Computed values

[harmonic transition-state theory on rev-vdW-DF2] surface reaction BHOH_ads → BOH_ads + H_ads on single-crystal Ru(0001) (remark: this method missed its lab check on barriers; a bond is so stretched that an adsorbate may be little more than its pieces): log₁₀ of the forward rate constant k_f (s⁻¹) at 200 °C = 13.0, log₁₀ of the forward rate constant k_f (s⁻¹) at 300 °C = 13.1, log₁₀ of the forward rate constant k_f (s⁻¹) at 400 °C = 13.1
[harmonic transition-state theory on optB88-vdW//rev-vdW-DF2] BH* dissociation to B* and H* on the Mo(111) surface (remark: the same calculation in rev-vdW-DF2 missed its lab check on barriers): log₁₀ of the forward rate constant k_f (s⁻¹) at 200 °C = 7.4, log₁₀ of the forward rate constant k_f (s⁻¹) at 300 °C = 8.2, log₁₀ of the forward rate constant k_f (s⁻¹) at 400 °C = 8.8, log₁₀(k_−1/s⁻¹), reverse step, per site with θ = 1 for each reacting adsorbate, T = 300 °C = 8.5
[harmonic transition-state theory on r²SCAN+rVV10//rev-vdW-DF2] reaction Rh(MeCp)(chd)* → Rh(cyclo[C(CH2)CHCHCHCH])(chd)* + H* on Rh(111), chd: 1,3-cyclohexadiene (remark: the same calculation in rev-vdW-DF2 missed its lab check on barriers; the slab's lower magnetic state isn't used): log₁₀ of the forward rate constant k_f (s⁻¹) at 200 °C = 10.7, log₁₀ of the forward rate constant k_f (s⁻¹) at 300 °C = 11.1, log₁₀ of the forward rate constant k_f (s⁻¹) at 400 °C = 11.4, log₁₀(k_−1/s⁻¹), reverse step, per site with θ = 1 for each reacting adsorbate, T = 300 °C = -10.4, log10 of the reactive uptake coefficient per gas-surface collision at T = 300 °C = 0.0
[harmonic transition-state theory on RPBE//rev-vdW-DF2] the reaction IrCl(CO)3* + Si(CH3)3* → Ir(CO)3* + SiCl(CH3)3* on Ir(111): base-10 logarithm of the per-site forward rate constant in s⁻¹ at 200 °C and unit coverages = -0.6, base-10 logarithm of the per-site forward rate constant in s⁻¹ at 300 °C and unit coverages = 1.7, base-10 logarithm of the per-site forward rate constant in s⁻¹ at 400 °C and unit coverages = 3.4, log₁₀(k_−1/s⁻¹), reverse step, per site with θ = 1 for each reacting adsorbate, T = 300 °C = -0.7